ordered Sc₀.₅In₀.₅N [P3m1, No. 156] / DFT-r2SCAN / effective mass of electrons 0.22 m0
Mg2Zn2S3Se [P3m1], +1.6% biaxial strain in the (10-10) plane / BLYP+D3 / effective mass of electrons 0.20 m0
ordered Mg₀.₇₅Zn₀.₂₅S₀.₇₅Se₀.₂₅ [Pmm2, No. 25] / WC / effective mass of electrons 0.21 m0
ScIn₂AlO₆ [R3, No. 146], -1% uniaxial deformation along [0001] / RPBE / effective mass of electrons 0.34 m0